Simulation summary

Nb5S4 (space group I4/m), (101) surface, 6.2 Å film
functional: AM05
remark: doubtful: it includes the strain energy of another functional's geometry
E_surf: 1.63 J/m^2

YTaN2 (space group R-3m), La substituting for Y, 1 in 7
functional: rev-vdW-DF2
density of states within about 0.4 eV of the Fermi energy: 0.339 states/eV per atom

Ba12Al2Zn intermetallic (space group I4/m, No. 87)
functional: r²SCAN
theoretical band gap: 0.00 eV

Ca3Ir2Ga intermetallic (space group R-3c, No. 167), Ge-on-Ga substitution, 1/4 substitution
functional: GGA-PBEsol
ΔE_sub: -0.37 eV

Ni3Pt intermetallic (space group P6_3/mmc, No. 194)
functional: r²SCAN
K_0: 203 GPa

MnFe2Ga3 intermetallic (space group Cmmm, No. 65), Zn-on-Fe substitution, 1/12 substitution
functional: r²SCAN
unit-cell parameter a: 3.754 Å
lattice parameter b: 11.32 Å
cell length c: 3.762 Å
average bond length at the dopant site (12 nearest neighbors): 2.680 Å
volumetric strain based on volume per atom: 0.694 %

Fe2ZnAl (space group I-4m2)
functional: r²SCAN
E_f: -0.09 eV atom⁻¹

zinc-blende Si0.5Ge0.5 (space group F-43m, No. 216), Re-on-Si substitution, 1/27 substitution
functional: r²SCAN
theoretical energy gap between occupied and unoccupied states: 0.000 eV

Sc2MoMn intermetallic (space group P4mm, No. 99), (110) face, 8.5 Å thick layer
functional: GGA-PBEsol
density of states within about 0.2 eV of the Fermi energy: 0.988 states/eV per atom

rubidium calcium chloride (RbCaCl3) (space group I4/mcm, No. 140), (100) face, 11.0 Å thick layer
functional: CHGNet 0.3.0 (machine-learned potential)
E_surf: 0.21 J/m^2

Mg2Cd4Hg2AsTe7 (space group P1, No. 1), middle one of the dopant pairs
functional: GGA-PBEsol
pair interaction energy (negative = attractive): -0.020 eV

TiTaMoAl intermetallic (space group P4mm, No. 99), (110) face, 11.5 Å thick layer
functional: r2SCAN+SOC
remark: doubtful: it includes the strain energy of another functional's geometry
E_surf: 2.35 J/m^2